formula & space group & case & theory & remark & result \\
\hline
amorphous InGaZnO4 & - & O atom (bonded to 1 In, 1 Ga and 1 Zn; to 2 In, 1 Ga and 1 Zn without the defect; 3.01 Å from the defect) at an O vacancy holding one H (charge -1; as H on metal; the missing O was bonded to 2 In and 2 Zn; nearest metals Zn at 1.8 Å, Zn at 2.0 Å, In at 2.1 Å, In at 2.6 Å and Zn at 3.8 Å) & r²SCAN & such values missed their lab check; a learned potential made the glass; it may ionize in a larger cell; metals trap two of the electrons, and in HSE06 such forms are almost never as stable as charge +1 & ¹⁷O quadrupole coupling constant (C_Q) 4.91 MHz; electric field gradient asymmetry parameter 0.75 \\
one V atom on free-standing monolayer 1T-TiS2 with one S vacancy in the upper face & - & - & r2SCAN+rVV10 & this method missed its lab check; a lower state that displaces an atom of the sheet isn't counted & adsorption energy at the most stable site, relative to the isolated atom (positive = bound) 4.34 eV; energy change on moving one V atom from the bulk to its most stable site 0.57 eV; energy of the most strongly bound site measured from the adatom state on the pristine sheet 0.36 eV \\
amorphous GeSe network & - & reaction Ge-Se + NH3 → Ge-NH2 + H-Se of one molecule with one Ge-Se bond, site selected as typical, Ge–Se distance 2.4 Å, first shell of 4 Se for the attacked Ge and 2 Ge for the leaving Se, Ge–Se–Ge = 98° & PBE0-D3(BJ) on r2SCAN+rVV10 geometries & a learned potential made the glass & calculated E$_{g}$ (Γ point, unreacted cell without the molecule) 1.92 eV; calculated supercell band gap at Γ with the unreacted molecule nearby 1.95 eV; calculated band gap E$_{g}$ of the simulation cell (Γ point, product) 1.83 eV \\
bare Mo(110) & - & surface Mo atom (bonded to 10 Mo, and to F of the adsorbate; 0.1 Å above the adsorbate-free surface's top heavy atom) beside intact adsorbed SiMe3F, coverage 0.89 per nm² & RPBE ΔSCF on r2SCAN+rVV10 geometries & its lab check passed, but had no case like this; at best metastable, as a reacted form is lower & Mo 3d5/2 binding energy (referenced to the Fermi level, calibrated to one measured line) 227.81 eV; Mo 3d5/2 binding energy shift relative to the substrate peak -0.08 eV \\
amorphous As$_{2}$Se$_{3}$ network & - & one CO molecule, guest stationary in the most stable position of one cell, its centre 3.2 Å from the nearest atom of the empty glass, nearest guest–host pair O–As at 3.23 Å & r2SCAN+rVV10 & a learned potential made the glass & q$_{Bader}$(molecule) -0.08 e; molecular bond length d 1.140 Å; largest single-atom displacement of the glass network 0.73 Å; strain energy of the glass network 0.04 eV \\
(101)-oriented alpha-cristobalite SiO$_{2}$ with 4.9 Q3 Si-OH surface sites per nm² & - & band of the rock of NH2 bonded to Hf (mixed with the Hf-N stretch of NH2 bonded to Hf; 2 modes per cell) at the reacting site after the step O-HfBr3* + NH3 → O-HfBr2(NH2)* + HBr (earlier: HfBr4 binds at O-H and loses Br as HBr), 1.6 nm² supercell & HSE06-D3(BJ) & not checked against measurements; the product may have lower forms; less sure, as it couples to atoms that were held & out-of-plane IR intensity per cell 3.5 km/mol \\
adlayer of MoCp on Si-terminated Mo5Si3(110) & - & 1.01 nm² surface supercell & optB88-vdW//rev-vdW-DF2 & not checked against measurements & mean reaction energy per adsorbate for forming the adlayer from Mo(s), CH$_{4}$(g) and H$_{2}$(g), at 1.0 nm⁻² 4.22 eV; mean reaction energy per adsorbate for forming the adlayer from Mo(s), CH$_{4}$(g) and H$_{2}$(g), at 2.0 nm⁻² 4.29 eV; mean reaction energy per adsorbate for forming the adlayer from Mo(s), CH$_{4}$(g) and H$_{2}$(g), at 3.0 nm⁻² 4.42 eV; mean reaction energy per adsorbate for forming the adlayer from Mo(s), CH$_{4}$(g) and H$_{2}$(g), at 4.0 nm⁻² 4.84 eV \\
bare NiAl(110) & - & ordered monolayer of the phosphonic acid C8H19O3P (R-PO(OH)2 → RPO3* + H2, R = octyl), 4.33 molecules per nm², 1 per cell & optB88-vdW on rev-vdW-DF2 geometries & not checked against measurements; noisy by about 0.05 eV & bare-substrate work function 4.91 eV \\
zirconium silicate & #141 & vacancy–phosphorus complex (Va$_{O}$–P$_{Si}$), lowest-energy configuration for each charge state & DD-r2SCAN & not checked against measurements & trap level E$_{t}$ − E$_{v}$ (+/0) 6.20 eV; pressure dependence of the (+1/0) level above E$_{V}$, d(E$_{T}$ − E$_{V}$)/dP 19 meV/GPa; shift per unit pressure of the (+1/0) trap depth measured from the conduction band edge, E$_{C}$ − E$_{T}$ 8 meV/GPa \\
sphalerite zinc telluride & - & substitutional nitrogen impurity at the tellurium site, defect charge -1, concentration 1e20 cm⁻³, carrier-phonon scattering not included & HSE06 (partly with r2SCAN force constants) + T-matrix and Boltzmann transport & the same calculation in r2SCAN missed its lab check on dopants that give free carriers & average defect scattering rate of 0.5 THz phonons from mass contrast alone 0.067 ns⁻¹; average defect scattering rate of 1 THz phonons from mass contrast alone 1.2 ns⁻¹; average defect scattering rate of 1.5 THz phonons from mass contrast alone 8.3 ns⁻¹; average defect scattering rate of 2 THz phonons from mass contrast alone 32 ns⁻¹ \\
P4̅m2 InAlP$_{2}$ with Se at 1.4×10²¹ cm⁻³ on 6.25% of P sites & - & ordered-alloy model, periodic arrangement of neutral dopant atoms, cell size and shape as in the undoped r2SCAN bulk & r²SCAN & not checked against measurements & change in the Fermi level's height above the CBM on including SOC (rigid bands of the undoped host filled with as many electrons) 0.023 eV \\
fluorinated (-111) facet of m-HfO$_{2}$ (θ_F = 18.3 nm⁻²) & - & C atom (bonded to 3 H and C; one of 2 alike) of intact adsorbed acetone, adsorbate coverage of 0.76 per nm² & r2SCAN on r2SCAN+rVV10 geometries & the surface is metastable, as it has a lower form; a bond of the surface opens & Bader charge on C in the ground state -0.09 e; Bader charge on core-ionised C, counting the hole's positive charge -1.15 e; ΔN$_{Bader}$ of the adsorbate (core-hole state minus ground state, overestimates charge transfer) 0.10; highest minus lowest initial-state C 1s core-level shift (CLS) among like atoms 0.11 eV \\
amorphous In-Ga-Zn oxide (In:Ga:Zn = 3:2:1) & - & In atom (bonded to 5 O and 1 H; to 5 O without the defect; 1.89 Å from the defect) at interstitial H (charge -1; as H on metal; nearest metals In at 1.9 Å, In at 1.9 Å, Zn at 2.3 Å, In at 2.7 Å and Ga at 3.3 Å) & r²SCAN & such values missed their lab check, which had only other elements; a learned potential made the glass; usually not the lowest form at this charge & ¹¹⁵In nuclear quadrupole coupling constant (C_Q) -162 MHz; electric field gradient asymmetry parameter 0.15 \\
gallium zinc oxide (amorphous, 2 Ga per 1 Zn) & - & O atom (bonded to 2 Ga and 1 Zn; 2.86 Å from the defect) at interstitial H (charge +1; as a hydroxyl; nearest metals Zn at 2.4 Å, Ga at 2.4 Å, Ga at 2.6 Å, Zn at 2.6 Å and Ga at 2.8 Å) & r²SCAN & such values missed their lab check; a learned potential made the glass; includes a lasting rearrangement of the glass & ¹⁷O quadrupole coupling constant (C_Q) 5.46 MHz; electric field gradient asymmetry parameter 0.60 \\
clean (110) InP & - & reaction Sb(CH3)3(g) → Sb(CH3)2* + CH3* (dissociative adsorption; Sb(CH3)2 goes to the P atom and CH3 to the In atom) at two top atoms that face each other across a trough (bare In and bare P), 1.47 nm² surface cell & transition-state theory on rev-vdW-DF2//r2SCAN+rVV10 & r2SCAN+rVV10 missed its lab check on barriers & log10 surface reaction rate constant (s⁻¹, from the adsorbed state, 400 °C) 4.8; log10 surface reaction rate constant (s⁻¹, from the adsorbed state, 550 °C) 6.2; log10 surface reaction rate constant (s⁻¹, from the adsorbed state, 700 °C) 7.2 \\
reaction WH2Cp2(g) + 13 O2(g) → W(s) + 10 CO2(g) + 6 H2O(g) & - & - & ωB97M(2) with measured sublimation enthalpies & the same calculation in ωB97M-V missed its lab check & enthalpy of reaction at 298 K -57.05 eV \\
bare rutile GeO2(110) & - & ordered monolayer of the phosphonic acid C10H6F17O3P (R-PO(OH)2 → RPO3H* + H*, R = 1H,1H,2H,2H-perfluorodecyl, H* on a surface anion) & r2SCAN+rVV10 on rev-vdW-DF2 geometries & not checked against measurements; sensitive to the slab's thickness; a small difference, which magnifies errors; at one density or more, protons moved, so the layer isn't quite the equation's product & ΔE per added molecule (2.24 → 2.80 molecules/nm², ΔE < 0 favorable) -4.0 eV \\
wurtzite aluminum nitride & - & substitutional platinum impurity at the aluminum site, charge +2, spin 1/2, about Cs symmetry, nucleus: Al with 4 N at 1.85 to 1.94 Å, 2.97 Å from the atom with the most spin, mean of 2 alike & HSE & the isotropic part lacks core polarization & ²⁷Al principal hyperfine constant A$_{ii}$ (smallest in magnitude) -4.25 MHz; principal ²⁷Al hyperfine coupling of second-largest magnitude -5.40 MHz; ²⁷Al principal hyperfine constant A$_{ii}$ (largest in magnitude) -5.55 MHz \\
cobalt & #225 & interstitial O paired with Cu substituting for Co, 108-site supercell, pair separation 3.05 Å, 3 common host neighbors, O coordinated by 6 Co & r²SCAN & not checked against measurements; r2SCAN overstates cobalt's moment & binding energy (positive for attraction) 0.051 eV \\
reaction Al(CH3CH(CH2)CH3)(MeCp)* → Al(CH3CH(CH2)CH3)* + (MeCp)* on Al-terminated D023-ZrAl3(110) & - & - & harmonic transition-state theory on rev-vdW-DF2 & this method missed its lab check on barriers; no saddle, as the path falls straight to the products & common logarithm of the rate constant of the back reaction in s⁻¹ per site, at 300 °C and unit coverages 10.2 \\
the reactant complex of the gas-phase protolysis RhCl(CO)2 + CH3C(O)OH → Rh(CH3C(O)O)(CO)2 + HCl & - & singlet & ωB97X-D3(BJ) & - & interatomic distance R(Rh-Cl) for the bond cleaved during the reaction 2.35 Å; Mayer bond order of the Rh–Cl bond broken in the reaction 0.63; interatomic distance R(H-O) for the bond cleaved during the reaction 1.01 Å; Mayer bond order of the H–O bond broken in the reaction 0.83; rhodium–oxygen distance for the bond that the reaction forms 2.13 Å; Rh–O Mayer BO (bond made in the reaction) 0.25 \\
reaction BH$_{3}$* + F* → BH$_{2}$* + HF* on Ir(211) precovered with 12.8 F per nm² & - & 1.09 nm² surface supercell & harmonic transition-state theory on optB88-vdW//rev-vdW-DF2 & the same calculation in rev-vdW-DF2 missed its lab check on clean surfaces' barriers; the layer rearranges into a higher form than its reference, and a lower one may exist & 200 °C forward rate constant per site at unit coverages, log10(k/s⁻¹) 1.5; 300 °C forward rate constant per site at unit coverages, log10(k/s⁻¹) 3.6; 400 °C forward rate constant per site at unit coverages, log10(k/s⁻¹) 5.1 \\
3C-gallium phosphide & - & tellurium–silicon complex (Te$_{P}$–Si$_{Ga}$), charge 0, C3v symmetry, local vibrational mode: the 2nd highest of 3, mostly of atoms other than the defect's Si, 2-fold degenerate, in a phonon gap & HSE06 at r2SCAN's lattice & its lab check passed, but had no case like this & harmonic mode frequency ω (64-site supercell, Brillouin zone sampled at one point) 326 cm⁻¹ \\
amorphous mixed oxide of indium, gallium and zinc in the atomic proportions 2:1:2 & - & O atom (neighbours In at 2.06 Å (which has 4 O), In at 2.10 Å (6 O), In at 2.23 Å (5 O); 2.81 Å from the defect) at interstitial H (charge -1; as H on metal; nearest metals Zn at 1.6 Å, In at 1.9 Å, Ga at 3.4 Å, Zn at 3.5 Å and Zn at 3.5 Å) & HSE06 ΔSCF on r2SCAN geometries & not checked against measurements; a learned potential made the glass; usually not the lowest form at this charge; without the cell's charged background, about 0.2 eV higher per unit of positive charge & O 1s BE shift vs. mean O BE of the defect-free film -0.79 eV \\
amorphous In-Zn oxide (In:Zn = 1:1) & - & Zn atom (neighbours O at 1.91, 1.96 and 2.07 Å; H at 1.60 Å; nearest metal Zn at 2.82 Å; 1.6 Å from the defect) at an O vacancy with one H 2.3 Å away (charge -1; as H on metal; the missing O was bonded to 1 In and 3 Zn; the metals nearest to the vacant site are In at 1.5 Å, Zn at 1.7 Å, Zn at 1.9 Å, Zn at 2.4 Å and Zn at 3.4 Å) & r2SCAN ΔSCF & not checked against measurements; a learned potential made the glass; it may ionize in a larger cell; metals trap two of the electrons, and in HSE06 such forms are almost never as stable as charge +1; without the cell's charged background, about 0.2 eV higher per unit of positive charge & Zn 2p BE shift vs. mean Zn BE of the defect-free film -0.10 eV \\
monoclinic (P21/c) ZrO2 with Y on 3.12% of the cation sites and H on 1.56% of the anion sites & - & stress-free, one quasi-random Zr31YO63H cell & GGA-PBEsol & not checked against measurements & ΔE relative to the polar Pca2_1 phase -49.4 meV per formula unit \\
zirconium diboride & #191 & carbon in an interstitial position, lowest-energy site, C coordinated by 2 B, C from CH$_{4}$ with H$_{2}$ released & RPBE on rescaled r2SCAN geometries & not checked against measurements & energy of solution ΔE$_{sol}$ (ZPE not included) 5.80 eV; solution energy E$_{sol}$ with r²SCAN ZPE 5.30 eV \\
amorphous mixed oxide of indium, gallium and zinc in the atomic proportions 1:2:1 & - & O atom (bonded to 2 In and 1 Ga; 3.62 Å from the defect) at interstitial H (charge -1; as a hydroxyl; nearest metals Ga at 2.4 Å, Ga at 2.5 Å, In at 3.1 Å, Ga at 3.3 Å and Ga at 3.3 Å) & r²SCAN & such values missed their lab check; a learned potential made the glass; metals trap two of the electrons, and in HSE06 such forms are almost never as stable as charge +1; includes a lasting rearrangement of the glass & ¹⁷O quadrupole coupling constant (C_Q) 4.53 MHz; electric field gradient asymmetry parameter 0.68 \\
gaseous C2F5I & - & name: pentafluoroiodoethane & G0W0@ωB97X-D3(BJ)//ωB97X-D3(BJ) & - & electron binding energy of occupied level 1, numbered downward from the highest with degenerate levels taken together 10.8 eV; electron binding energy of occupied level 2, numbered downward from the highest with degenerate levels taken together 12.8 eV; electron binding energy of occupied level 3, numbered downward from the highest with degenerate levels taken together 15.2 eV; electron binding energy of occupied level 4, numbered downward from the highest with degenerate levels taken together 16.0 eV; electron binding energy of occupied level 5, numbered downward from the highest with degenerate levels taken together 16.5 eV; electron binding energy of occupied level 6, numbered downward from the highest with degenerate levels taken together 16.9 eV \\
titanium disilicide & #70 & Nb randomly substituted for Ti, 11.9 defects per 100 lattice sites, i.e. 36% of the Ti sublattice & GGA-PBEsol & - & electronic density of states at the Fermi energy, N(E$_{F}$) 0.19 states/(eV atom) \\
amorphous Ga-Zn oxide (Ga:Zn = 1:1) & - & O atom (bonded to 1 Ga and 2 Zn; 3.72 Å from the defect) at an O vacancy holding one H (charge -1; as H on metal; the missing O was bonded to 1 Ga and 3 Zn; nearest metals Zn at 1.7 Å, Ga at 1.7 Å, Zn at 1.8 Å, Zn at 2.1 Å and Zn at 3.7 Å) & LAK on r2SCAN geometries & such values missed their lab check; a learned potential made the glass; it may ionize in a larger cell; metals trap two of the electrons & ¹⁷O quadrupole coupling constant (C_Q) 5.67 MHz \\
amorphous mixed oxide of indium, gallium and zinc in the atomic proportions 1:3:6 & - & O atom (bonded to 2 Ga and 1 Zn; to 2 Ga and 2 Zn without the defect; 3.16 Å from the defect) at an O vacancy with one H 2.5 Å away (charge -1; as H on metal; the missing O was bonded to 1 Ga and 2 Zn; the metals nearest to the vacant site are Zn at 1.3 Å, Ga at 1.7 Å, Ga at 2.8 Å, Zn at 2.9 Å and Zn at 3.4 Å) & r²SCAN & such values missed their lab check; a learned potential made the glass; metals trap two of the electrons, and in HSE06 such forms are almost never as stable as charge +1 & ¹⁷O quadrupole coupling constant (C_Q) 3.46 MHz; electric field gradient asymmetry parameter 0.63 \\